At the HSE06+D3(BJ) level, a nanosheet of SnAsSe3 shows a density of electronic states g(E) within roughly 0.2 eV on either side of the Fermi level of 0.366 states/eV per atom.

At the HISS level, a nanosheet of SnPbSe2 (2L, θ = 180°, Pb atop Se) shows a density of electronic states g(E) within roughly 0.2 eV on either side of the Fermi level of 0.222 states/eV per atom.